DFT-r2SCAN run on RaIr2P2 [P3221] finished: density = 11.01 g/cm³, energy above competing phases = 73 meV/atom, cohesive energy = 5.34 eV/atom
DFT-r2SCAN run on MoSn15Ge31Si16N [P1] (remark: the magnetic order is undecided) finished: net magnetic moment = 0.03 μB per atom
DFT-r2SCAN run on hexagonal BO2Sc3 [P63/mmc, #194] finished: volume = 12.3 Å³ per atom
DFT-r2SCAN run on rhombohedral S2Sc2Te [R-3m, #166] finished: formation energy = -1.84 eV per atom